Calculated properties

At the hybrid DFT (HSE06) level, trigonal BaScIrO₆ in P312, trigonal shows a computed band gap of 0.00 eV.
At the hybrid DFT (HSE06) level, a rhombohedral Co₃Zn(101̄0) slab in R3̄m, rhombohedral (4.3 Å thick layer) shows a computed band gap of 0.00 eV.